Simulation summary

formula  symmetry  functional  result
LaAl₂B₂₈  P1, triclinic  r²SCAN  E_f -0.2 eV atom⁻¹
LaSc₅  Cm, monoclinic  r²SCAN  V/N 27 Å3/atom